CGe3Si3Sn [#8]
functional: GGA-PBE
min. Ge–1NN distance: 2.388 Å
longest center-to-vertex distance in the Ge coordination polyhedron: 2.677 Å

ordered Co2Si0.75Ge0.25 [#6]
functional: GGA-PBEsol
min. Ge–1NN distance: 2.312 Å
longest center-to-vertex distance in the Ge coordination polyhedron: 2.567 Å